{"compound": "AlAs", "space_group": "F-43m", "system": "beryllium on the aluminum sublattice at the Al-core 30° Shockley partial dislocation, Burgers vector 1/6⟨112⟩, line along ⟨110⟩, glide plane (111), core structure: glide set, with its core atoms paired along the line, one defect per 16.1 Å of line", "method": "HSE06 on r²SCAN geometries", "remark": "not checked against measurements; includes the potential of a charged line, which depends on the cell", "(+1/-1) transition level above the bulk valence band maximum for the defect at the dislocation core [eV]": 1.48}
{"compound": "free-standing Hf0.5Zr0.5O2 slab (parent phase: tetragonal P42/nmc, orientation: (100), cation layers: 8)", "system": "indexed on a 3.6 × 3.6 × 5.2 Å cell, Hf and Zr in alternate planes, with 5 H2O taken up on each face per 37 Å² cell", "method": "r²SCAN on r²SCAN+rVV10 geometries", "remark": "the same calculation in r2SCAN+rVV10 missed its lab check; the bare film is only metastable; it may have no barrier to the lower form; only metastable", "binding energy per adsorbed H2O relative to the pristine film (negative for favorable binding) [eV]": -1.124}
{"compound": "OH-bearing amorphous SiO2 in reconstructed form, with HCl added at 2.8 per nm²", "system": "recoil ejection of Cl from the surface, kick along the outward normal to the Cl atom, which has no covalent bonds to the surface and lies 0.25 Å below the highest atom, 1.45 nm² cell at 0 K", "method": "HSE06 on r²SCAN geometries", "remark": "not checked against measurements; it's an ion on the surface but leaves neutral, so this includes moving an electron; a learned potential made the glass", "E_removal (neutral Cl to infinite separation, unrelaxed) [eV]": 5.66}
{"compound": "HfO2", "space_group": "Pca21", "system": "Mg on Hf's site next to Ta on Hf's site, in its lowest form at each charge", "method": "HSE", "remark": "not checked against measurements", "lowest diagonal component of the elastic dipole tensor in its principal axes, for charge state -1 and a Fermi level at the valence band edge (positive if it swells the crystal) [eV]": -4.2, "P2 (principal elastic dipole components ordered P1 ≤ P2 ≤ P3, positive = expansive), q = -1, EF = E_VBM [eV]": -2.3, "P_max(q = -1, EF = E_VBM), largest eigenvalue of the elastic dipole tensor (positive = expansion) [eV]": -0.5}
{"compound": "Ti2AlN", "space_group": "P63/mmc", "system": "vacancy-mediated migration of Y, on Al's site, paired with a vacancy of Al", "method": "optB86b-vdW on r²SCAN geometries", "remark": "the same calculation in r2SCAN missed its lab check; an upper bound", "activation energy for diffusion with a frozen-in vacancy concentration [eV]": 0.38}
{"compound": "AlN", "system": "complex of a substitutional S impurity at the N site and a substitutional Sc impurity at the Al site (S_N–Sc_Al), charge 0, spin 1/2, about Cs symmetry, nucleus: Sc with 4 N at 2.05 to 2.46 Å and 1 S at 2.39 Å, part of the defect and with the most spin", "method": "PBEsol on HSE06 geometries", "Voronoi spin population of the atom [electrons]": 0.441}
{"compound": "Al(CH3CH(CH2)CH3)2Cl* → Al(CH3CH(CH2)CH3)2* + Cl* step on η2-CuAl(001), Al/Cu-terminated, Miller indices for b < c < a", "method": "optB88-vdW//rev-vdW-DF2", "remark": "the same calculation in rev-vdW-DF2 missed its lab check", "reaction barrier measured from the adsorbed reactant [eV]": 0.49, "apparent activation energy relative to the gas-phase reactant [eV]": -1.64}
{"compound": "β-Si3N4(0001) functionalized with NH2 at 6.0/nm² and NH at 6.0/nm²", "system": "band of the N-H stretch of hydrogen-bonded NH2 bonded to Hf and Si (one mode per cell) at the reacting site before the step N-HfCl3* + N2H4 → N-HfCl2(NHNH2)* + HCl (earlier: HfCl4 binds at N-H and loses Cl as HCl), 1.5 nm² cell", "method": "rev-vdW-DF2", "average length of the bonds undergoing the stretching vibration [angstrom]": 1.036}
{"compound": "aqueous conversion of [Ag(C10H12N2O8)(H2O)]³⁻ (trigonal prismatic, singlet, ligand bound by 2 amine N and 3 carboxyl O) to [Ag(C10H12N2O8)]³⁻ (trigonal prismatic, singlet, ligand bound by 2 amine N and 4 carboxyl O)", "system": "balanced by liquid water; ligand, in any protonation state: ethylenediaminetetraacetate", "method": "ωB97M-V/SMD//B3LYP-D4 with 12 explicit outer waters and a learned potential's vibrations", "remark": "not checked against measurements; unsure by about 10 kJ/mol", "standard Gibbs energy change (ΔG°, 25 °C) [kJ/mol]": 10.0}
{"compound": "a-In-Ga-O (cation ratio In:Ga = 1:5)", "system": "O atom (neighbours Ga at 1.88 Å (which has 4 O), Ga at 1.90 Å (4 O), Ga at 1.93 Å (4 O); 3.81 Å from the defect) at an O vacancy (charge +2; the missing O was bonded to 3 Ga; nearest metals Ga at 1.7 Å, Ga at 2.1 Å, Ga at 2.2 Å, Ga at 2.5 Å and Ga at 3.3 Å), 1 eV broadening, energy scale calibrated to ZnO's measured peak", "method": "r²SCAN with a full core hole", "remark": "such values missed their lab check; a learned potential made the glass", "O K-edge absorption threshold (taken at a cross-section of 0.25 Mb) [eV]": 532.90, "centroid energy of the O K-edge absorption spectrum between 528 and 548 eV [eV]": 538.55, "O K-edge XANES peak energy (peak 1 of 2) [eV]": 534.6, "absorption peak position E_peak at the O K edge (peak 2 of 2) [eV]": 537.0}
{"compound": "ZrSiO4", "space_group": "I41/amd", "system": "P on Si's site next to interstitial H, charge -1, spin 1/2, about C1 symmetry, nucleus: O with 1 Si at 1.61 Å and 2 Zr at 2.20 to 2.22 Å, 2.22 Å from the atom with the most spin", "method": "PBEsol on HSE06 geometries", "remark": "this charge is never the stable one; the sign means little, as η is near 1", "¹⁷O quadrupole coupling constant [MHz]": 2.42}
{"compound": "gas-phase dissociative electron attachment e⁻ + P(OH)(OiPr)2 → P(OiPr)2⁻ + OH", "method": "r²SCAN-D4//ωB97X-D3(BJ)", "remark": "not checked against measurements", "thermochemical threshold at 0 K [eV]": 3.77}
{"compound": "Al2Sc", "space_group": "Fd-3m", "system": "freestanding 1.19-nm-diameter nanowire oriented along the [110] direction, 33 atoms per repeat, as Al22Sc11, 300 K, current along the wire", "method": "PBEsol on rescaled r²SCAN geometries", "remark": "not checked against measurements", "ballistic conductance at E − EF = -0.2 eV [G₀]": 4.63, "ballistic conductance at E − EF = -0.1 eV [G₀]": 5.20, "ballistic conductance at E − EF = +0.1 eV [G₀]": 3.97, "ballistic conductance at E − EF = +0.2 eV [G₀]": 3.25}
{"compound": "adsorbate-free Ru (0001) facet", "system": "O atom (bonded to C and Si, and to Ru of the surface; one of 2 alike) of intact adsorbed (3-aminopropyl)triethoxysilane, coverage 0.63 per nm²", "method": "r²SCAN ΔSCF on r²SCAN+rVV10 geometries", "remark": "not checked against measurements", "core-level O 1s binding-energy shift (relative to O bonded to C and Si in gaseous APTES, after adding the adsorbate-free surface's work function) [eV]": 0.62, "initial-state part of the O 1s shift (relative to O bonded to C and Si in gaseous APTES, after adding the adsorbate-free surface's work function) [eV]": 2.94, "final-state (screening) part of the O 1s shift (relative to O bonded to C and Si in gaseous APTES, after adding the adsorbate-free surface's work function) [eV]": -2.32}
{"compound": "HfSiO4", "space_group": "I41/amd", "system": "N on O's site next to N on O's site, charge +1, spin 1/2, about C1 symmetry, nucleus: Si with 3 O at 1.60 to 1.61 Å and 1 N at 1.78 Å, 1.78 Å from the atom with the most spin", "method": "r²SCAN on HSE06 geometries", "remark": "a lower, rearranged state exists", "Voronoi spin population of the atom [electrons]": 0.007}
{"compound": "NbB2", "space_group": "P6/mmm", "system": "Pd hopping between interstitial positions", "method": "RPBE on r²SCAN geometries", "remark": "not checked against measurements", "Em in the (001) plane [eV]": 3.60, "upper bound on the migration barrier for three-dimensional diffusion [eV]": 3.64, "dissolution energy of Pd at the rate-limiting saddle point (reference: bulk palladium) [eV]": 10.27, "ΔE (true interstitial − most stable form, on a host atom's site) [eV]": 3.45, "activation energy for migration as a true interstitial, with no stop on a host atom's site [eV]": 0.14}